Within r2SCAN+rVV10 on rescaled r2SCAN geometries, interstitial S in Ta (Im-3m) (under 1 bar of S2, if no compound forms) (remark: not checked against measurements; beyond the dilute limit, so only a formal value) is found to have a log₁₀ solubility of S (S/host atomic ratio) at 100 °C of 10.9, a log₁₀ solubility of S (S/host atomic ratio) at 400 °C of 3.9 and a log₁₀ solubility of S (S/host atomic ratio) at 800 °C of 0.7.
the reaction dmap* → CH3N(CH3)CH2C(CH3)O* + H* on Al-terminated Ni2Al3(10-11) (dmap: 1-dimethylamino-2-propoxide) was studied in harmonic transition-state theory on r2SCAN+rVV10//rev-vdW-DF2 (remark: the same calculation in rev-vdW-DF2 missed its lab check on barriers; the barrier may be too low, as DFT didn't follow the whole path), where its log10 of the rate constant of the forward reaction in s⁻¹ at 200 °C equals -2.4, its log10 of the rate constant of the forward reaction in s⁻¹ at 300 °C equals 0.4, its log10 of the rate constant of the forward reaction in s⁻¹ at 400 °C equals 2.3 and its log₁₀(k_−1/s⁻¹), reverse step, per site with θ = 1 for each reacting adsorbate, T = 300 °C equals -1.2.
Within harmonic transition-state theory on r2SCAN+rVV10//rev-vdW-DF2, the reaction cyclo[CH2CH2CH2CHCH2CH2CHCH]* → cod* + H* on Al/Cu-terminated η2-CuAl(001) (axes b < c < a) (cod: 1,5-cyclooctadiene) (remark: the same calculation in rev-vdW-DF2 missed its lab check on barriers) is found to have a log10 of the rate constant of the forward reaction in s⁻¹ at 200 °C of -1.1, a log10 of the rate constant of the forward reaction in s⁻¹ at 300 °C of 1.6, a log10 of the rate constant of the forward reaction in s⁻¹ at 400 °C of 3.5 and a log₁₀(k_−1/s⁻¹), reverse step, per site with θ = 1 for each reacting adsorbate, T = 300 °C of 3.9.
Within DFT-PBEsol, Rh2Si (Pnma) (Co2Si-type, b < a < c, uniaxial tension along [001], all other stress components relaxed) is found to have a true tensile stress at 1% strain of 1.96 GPa, a true tensile stress at 2.5% strain of 4.64 GPa, a true tensile stress at 5% strain of 8.35 GPa, a true tensile stress at 7.5% strain of 10.8 GPa, a true tensile stress at 10% strain of 11.9 GPa and a true tensile stress at 12.5% strain of 12.3 GPa.
the reactant complex of the gas-phase ligand exchange Pt(CH3)2(cod) + Al(C2H5)3 → Pt(C2H5)(CH3)(cod) + Al(C2H5)2(CH3) (singlet; cod: 1,5-cyclooctadiene) was studied in PBE0-D3(BJ)//ωB97X-D3(BJ) (remark: not checked against measurements), where its enthalpy relative to the separated reactants at 298 K equals -46.7 kJ/mol.
A Si atom (in C2H7NSi; bonded to H and N, and to 2 O of the surface) of the adsorbed product of the step O-H* + O-SiH(NMe2)2* → (O)2SiH(NMe2)* + HNMe2 (earlier: SiH(NMe2)3 binds at O-H and loses NMe2 as HNMe2) on am-InGaZnO4 with a surface OH concentration of 6.9 per nm² (areal coverage of 0.86 per square nanometer) was studied in HSE06 ΔSCF on r2SCAN+rVV10 geometries (remark: not checked against measurements; one small patch, and a learned potential made the glass; the surface is metastable, as it has a lower form; the product may have lower forms), where its Si 2p3/2 BE shift relative to Si bonded to H and 3 N in gaseous SiH(NMe2)3 equals -0.19 eV.
Within DFT (r2SCAN), a silicon–sulfur defect pair (SiC–SC) in 4H-carborundum (4H polytype, charge +2, C1 symmetry, local vibrational mode: the 2nd highest of 3, in a phonon gap) is found to have a fraction of the mode's kinetic energy localized on the defect's Si atom of 0.46, a modal kinetic energy fraction (one Si at 2.14 Å from the defect Si) of 0.28, a modal kinetic energy fraction (one Si at 2.15 Å from the defect Si) of 0.10 and an angle between the c axis and the displacement of the defect Si atom of 54 degrees.
a hexagonal wurtzite Al0.67Sc0.33N(0001) slab between the Ti-terminated (111) surfaces of two TiN electrodes shorted together (film 8 cation planes thick, ordered alloy, zigzag chains of the rarer cation, NaCl-structure TiN coherently strained to the film, abrupt single-domain model, Ta-substituted first metal plane of the top electrode, P away from the top interface) was studied in PBEsol with a finer k-mesh on r2SCAN+rVV10 geometries (remark: the same calculation in HSE06 missed its lab check; the electrode is strained by up to 5.6%; an electrode reconstructed), where its n-type Schottky barrier with polarisation pointing away from the interface equals 0.55 eV, its Φn (P pointing toward the interface) equals 1.45 eV, its p-type SBH (polarization away from the interface) equals 2.35 eV and its hole Schottky barrier height with polarization pointing toward the interface equals 1.45 eV.
Within DFT (r2SCAN), GaAs (F-43m) with Sb on 1.56% of the As sites (3.4×10²⁰ cm⁻³) (periodic array of neutral dopants, at the undoped r2SCAN lattice, site symmetry -43m) (remark: not checked against measurements) is found to have an average bond length around Sb of 2.584 Å, a deviation of the antimony position from the ideal site of 0.00 Å and an average bond length of the replaced host atom before doping of 2.454 Å.
Within DFT (r2SCAN), a Ge dangling bond (backed by two Ge and one Si) with added SH near the interface of SiO2 on relaxed Si0.25Ge0.75(001) (depth in Si0.25Ge0.75 = 0.5 Å, relative to interface 2) (remark: one site in one model; one charge is only metastable; a lower structure may be missing; the passivant also bonds to other atoms; its depth differs with its charge; the same calculation in HSE06 missed its lab check) is found to have an ε(+2/0) − E_VBM, Si0.25Ge0.75 of -0.87 eV.
a t-Hf0.5Zr0.5O2 (101) slab in vacuum (P42/nmc, 6 cation layers) (indexed on a 3.6 × 3.6 × 5.2 Å cell, Hf and Zr in alternate planes, with 2 H2O taken up on each face, doped with 2 La for Hf and 1 O vacancy per 45 Å² cell, dopants in the middle layers) was studied in r2SCAN+rVV10 (remark: not checked against measurements; the doped film is only metastable), where its reaction energy for La doping that consumes hexagonal La2O3 and yields monoclinic HfO2 equals -0.014 eV per La.
Within r2SCAN ΔSCF on r2SCAN+rVV10 geometries, a C atom (bonded to O and 2 C; one of 2 alike) of intact adsorbed hexafluoroacetylacetone (enol) on fluorinated (-111) face of monoclinic-phase HfO2 carrying 18.3 fluorine atoms per square nanometer (areal coverage of 0.76 per square nanometer) (remark: not checked against measurements; the surface is metastable, as it has a lower form; a bond of the surface opens) is found to have a core-level C 1s binding-energy shift (relative to C bonded to O and 2 C in gaseous Hhfac, a mean over 2 such atoms) of 0.02 eV, an initial-state part of the C 1s shift (relative to C bonded to O and 2 C in gaseous Hhfac, a mean over 2 such atoms) of 1.23 eV and a final-state (screening) part of the C 1s shift (relative to C bonded to O and 2 C in gaseous Hhfac, a mean over 2 such atoms) of -1.21 eV.